r2SCAN-D4/SMD//B3LYP-D4 with 12 explicit outer waters predicts that the aqueous equilibrium [Zn(H2O)6]²⁺ + CH4N2O ⇌ [Zn(CH4N2O)(H2O)5]²⁺ + H2O (ligand, in any protonation state: urea) (remark: the same calculation in ωB97M-V/SMD missed its lab check; the method's mean absolute error on like measurements is 1.9 log units) has a log10 K_assoc at T = 25 °C of 0.6.

HSE gives the Vac_O-Vac_O complex in zinc monoxide (ZnO) (charge +1, spin 1/2, about C1 symmetry, nucleus: O with 4 Zn at 1.95 to 1.99 Å, 1.95 Å from the atom with the most spin) (remark: this charge is never the stable one) a smallest-magnitude principal value of the ¹⁷O hyperfine tensor of -12.5 MHz, an intermediate-magnitude principal value of the ¹⁷O hyperfine tensor of -12.6 MHz, a principal component of A(¹⁷O) with the largest absolute value of -23.9 MHz and a core correction A_1c to the ¹⁷O Fermi-contact hyperfine coupling of 2.86 MHz.

transition-state theory on rev-vdW-DF2//r2SCAN+rVV10 predicts that the reaction Mo(NtBu)2(NMe2)2 → Mo(NtBu)(NMe2)2* + NtBu* (Mo(NtBu)2(NMe2)2 = bis(tert-butylimido)bis(dimethylamido)molybdenum) at a full inhibitor layer of pyridine (bound by pyridine → C5H4N* + ½ H2; 4.7 per nm²), less one molecule per cell, on bare W(110) (1.48 nm² cell, gas at 10 Pa) (remark: not checked against measurements; from a constrained structure, not a true saddle; the inhibitors move aside, over an unknown barrier; with estimated vibrations) has a base-10 logarithm of the unimolecular rate constant from the adsorbed state in s⁻¹ at 250 °C of -40.5.

transition-state theory with Eckart tunneling on ωB97M-V//ωB97X-D3(BJ) gives the gas-phase formation of Ta(CH₃)F₄ and Al(CH₃)₂F from TaF₅ and Al(CH₃)₃ via ligand exchange (remark: not checked against measurements; in ωB97M-V at 300 °C it's limited by collisions, so only an upper bound; overstated, as the saddle lies below the reactants) a log10(k_∞/cm³ molecule⁻¹ s⁻¹) at 100 °C of -9.5, a log10(k_∞/cm³ molecule⁻¹ s⁻¹) at 200 °C of -9.5, a log10(k_∞/cm³ molecule⁻¹ s⁻¹) at 300 °C of -9.5 and a log10(k_∞/cm³ molecule⁻¹ s⁻¹) at 400 °C of -9.5.

r2SCAN+rVV10//rev-vdW-DF2 predicts that CH₃Cl* → CH₃* + Cl* on Al/Ni-terminated NiAl(110) (remark: not checked against measurements) has a ΔE_rxn (species adsorbed separately) of -1.11 eV.

r2SCAN+rVV10 predicts that isolated Ir atom on substrate-free 1H-MoS₂ single layer with two side-by-side through-thickness S divacancies (at its most stable site) has an out-of-plane distance from the center plane of the sheet of 0.63 Å, a Bader charge on the Ir atom of -0.68 e, a local magnetic moment on the Ir atom from Hirshfeld partitioning of 0.07 μB, a spin moment of the whole cell (N↑ − N↓) of 1 μB, a shortest iridium–molybdenum distance of 2.34 Å and a shortest iridium–sulfur distance of 2.50 Å.

r²SCAN gives an O atom (bonded to 3 Ga at 1.82 to 1.89 Å) in non-crystalline Ga₂O₃ (no defects, quench #4) (remark: such values missed their lab check; a learned potential made the glass) a nuclear quadrupole coupling constant C_Q of ¹⁷O of 5.05 MHz and a quadrupolar asymmetry parameter η_Q of 0.33.

a mean-field microkinetic model on RPBE//rev-vdW-DF2 (worse than guessing on published processes) predicts that thermal ALD of NiSi2 on Si-terminated NiSi2(111) from Ni(tmeda)Cl2, then SiCl4, then H2 (doses: 10 Pa for 2 s then 100 Pa for 10 s then 100 Pa for 10 s, with 5 s purges, tmeda: tetramethylethylenediamine) (remark: this model missed its lab check; growth from the precursor alone may be false; the model has no sink for the precursor's carbon, so any that stays limits growth; some by-products' volatility is assumed; the precursor may be bound too weakly, as this method favours another spin; saturation is unsure, as dense layers rebuild the surface; self-limited growth, off the film's composition; not yet steady) has a net Ni deposition per ALD cycle at 400 °C of 0.29 atoms/nm² and a net Si deposition per ALD cycle at 400 °C of 0.00 atoms/nm².

r2SCAN+rVV10 gives one adsorbed gold atom on the (111) surface of Au a closest Au separation at the diffusion saddle point (lowest-barrier hop) of 2.63 Å, a height h at the TS of the most favorable hop, above the top atom of the clean surface of 1.98 Å, a q_Bader(TS), lowest-barrier hop of -0.08 e and an absolute Hirshfeld spin moment of the adatom at the saddle point of the easiest hop of 0.00 μB.

PBE0-D3(BJ)//ωB97X-D3(BJ) gives gaseous AlCl3(AsH3) (name: (arsine)trichloroaluminium) (remark: not checked against measurements) a vertical ionization potential of 10.55 eV, an AEA of 1.03 eV and a vertical detachment energy of the anion of 2.45 eV.

transition-state theory on rev-vdW-DF2//r2SCAN+rVV10 gives the reaction HfCpCl3 → HfCl3* + C5H5* (HfCpCl3 = trichloro(cyclopentadienyl)hafnium) at a full inhibitor layer of aniline (bound by aniline → C6H6N* + ½ H2; 5.4 per nm²) on clean (111) surface of copper (1.48 nm² surface unit cell, gas-phase pressure of 10 Pa) (remark: not checked against measurements; a surface atom is drawn up, over an unknown barrier; from a constrained structure, not a true saddle; with estimated vibrations) a base-10 logarithm of the unimolecular rate constant from the adsorbed state in s⁻¹ at 250 °C of -18.4.

DFT-LDA predicts that the rock-salt phase of CaO (stress-free, space group Fm-3m, pseudocubic axes a ≤ b ≤ c) (remark: this method missed its lab check) has a length of lattice vector a of 4.706 Å, a b-axis length of 4.706 Å, a unit cell parameter c of 4.706 Å and a volume per formula unit of 26.06 Å³.

HSE06 (partly with r2SCAN force constants) + T-matrix and Boltzmann transport predicts that F on O's site in monoclinic HfO2 (P21/c) (threefold O site, charge -1, no free-carrier scattering, 1e20 defects/cm³, averaged over directions) (remark: the same calculation in r2SCAN missed its lab check on dopants that give free carriers; the change in the bonds probably reaches beyond the atoms calculated; the host's anharmonic force constants fit less well than usual) has a phonon thermal conductivity at 300 K with the defect's mass mismatch but unchanged force constants of 13.0 W/m-K.

harmonic transition-state theory on optB88-vdW//rev-vdW-DF2 predicts that splitting of chemisorbed MoO₂Br into adsorbed MoO₂ and a bromine adatom on Si-terminated MoSi₂(112) with the tetragonal structure (remark: the same calculation in rev-vdW-DF2 missed its lab check on barriers; the surface itself rearranges) has a 200 °C forward rate constant, log10(k/s⁻¹) of 10.3, a 300 °C forward rate constant, log10(k/s⁻¹) of 10.6 and a 400 °C forward rate constant, log10(k/s⁻¹) of 10.9.

PBEsol ΔSCF on r2SCAN+rVV10 geometries predicts that an O atom (in C2H3O; bonded to C, and to Si of the surface) of reacted acetic acid (split into C2H3O (on Ni and Si) and OH (on Si)) on bare NiSi(010), in the setting Pnma, whose b is the shortest axis (coverage 0.89 per nm²) (remark: its lab check passed, but had no case like this; the thin slab distorts; the surface is metastable, as it has a lower form; other products may be lower) has an O 1s core-electron binding energy (CEBE) from E_F on a scale anchored to one measured line of 531.45 eV.

HSE06 on r2SCAN geometries predicts that a Zn atom (bonded to 4 O; 3.73 Å from the defect) at an O vacancy holding one H (charge -1; as H on metal; the missing O was bonded to 4 Zn; nearest metals Zn at 1.5 Å, Zn at 1.7 Å, In at 2.1 Å, Zn at 2.7 Å and Zn at 3.3 Å) in amorphous InGaZnO_x (In/Ga/Zn molar ratio 1/1/4) (remark: such values missed their lab check; a learned potential made the glass; it may ionize in a larger cell; metals trap two of the electrons, and in HSE06 such forms are almost never as stable as charge +1) has a ⁶⁷Zn NMR quadrupolar coupling parameter C_Q of -21.7 MHz.